DFT results

compound & symmetry & system & method & remark & result \\
\hline
cubic Cu & Fm-3m, cubic & compressive loading in the [100] direction, uniaxial stress state & RPBE & - & compressive load per unit instantaneous area at 10% axial shortening 3.09 GPa; compressive load per unit instantaneous area at 12% axial shortening 2.73 GPa \\
gas-phase electron-impact dissociative ionization TaH2Cl2 + e⁻ → Cl⁺ + TaH2Cl + 2e⁻ & - & - & B2GP-PLYP-D3(BJ)//ωB97X-D3(BJ) & not checked against measurements & 0 K thermochemical limit for the reaction 17.97 eV \\
H/Ru(0001) (1 ML, fcc hollow) & - & C atom (in C4H10AlO; bonded to H, O and 2 C) of reacted AlMe2(OiPr) (split into C4H10AlO (on Ru) and CH4 (with H from the slab, with no bond to the surface)), adsorbed at a surface density of 0.99 × 10¹⁴ per cm² & RPBE ΔSCF on r2SCAN+rVV10 geometries & not checked against measurements; other products may be lower & core-level C 1s binding-energy shift (relative to C bonded to H, O and 2 C in gaseous AlMe2(OiPr), after adding the adsorbate-free surface's work function) -1.01 eV \\
CoHCl* + H* -> CoCl* + H2* on Co (0001) & - & - & RPBE//rev-vdW-DF2 & only an estimate, as no saddle converged & reaction barrier referenced to the separately adsorbed reactants 0.60 eV \\
reaction CH2C* → CH2* + C* on Si-terminated TiSi(210) (axes b < c < a) & - & - & harmonic transition-state theory on rev-vdW-DF2 & this method missed its lab check on barriers & log10(k_f/s⁻¹) at 200 °C -5.9; log10(k_f/s⁻¹) at 300 °C -2.6; log10(k_f/s⁻¹) at 400 °C -0.3 \\
Si(100)-(2×1), with one H on each dimer atom & - & etch step (*Si)2(*SiH)SiF + HF(g) + HF(g) → (*Si)2SiF2 + *SiH2 + HF(g) (HF breaking the Si-Si dimer bond, with a second HF as the proton's relay), 1.18 nm² cell & ωB97M-V//r2SCAN+rVV10 with a CCSD(T) cluster correction & not checked against measurements; other bonds change too & reaction energy to the adsorbed products, referenced to the separated reactants, excluding desorption 0.26 eV \\
wurtzite GaN with 33.3% La on the cation sublattice & - & zero external stress, random alloy modelled by one Ga32La16N48 SQS & DFT (r2SCAN) & not checked against measurements & piezoelectrically stiffened longitudinal sound velocity along the c axis 5.86 km s⁻¹ \\
one adsorbed Pd atom on an W(110) substrate & - & - & r2SCAN+rVV10 & this method missed its lab check on metal adatoms & energy of adsorption from the free atom (negative for stable adsorption) -5.093 eV \\
dissociation of gaseous CF3CH2CH3 into CF3CH2 and CH3 & - & parent molecule: 1,1,1-trifluoropropane & PBE0-D3(BJ)//ωB97X-D3(BJ) & not checked against measurements & energy required to break the bond at T = 0 K 3.88 eV \\
the reaction NH3* → NH2* + H* on Al-terminated Al3Ta(110) & - & - & harmonic transition-state theory on r2SCAN+rVV10//rev-vdW-DF2 & the same calculation in rev-vdW-DF2 missed its lab check on barriers; a lower minimum than the products' lies just after the saddle & log10 of the site-normalized backward rate constant in s⁻¹ at unit coverages, 300 °C 0.8 \\
gas-phase dissociative electron attachment e⁻ + ScMe2 → ScMe + CH3⁻ & - & - & r2SCAN-D4//ωB97X-D3(BJ) & not checked against measurements & 0 K thermochemical limit for the reaction 2.69 eV \\
Ir(111) under a methylated silica monolayer that faces it with 4 hydroxyl groups per Si8O12 cell & - & representing a low-k dielectric & r2SCAN+rVV10 & an idealized interface & minimum Ir-H distance 2.44 Å; minimum Ir-O distance 2.25 Å; minimum Ir-Si distance 3.64 Å; work function including the monolayer's own dipole 3.77 eV; Bader charge of the monolayer per cell -0.05 e \\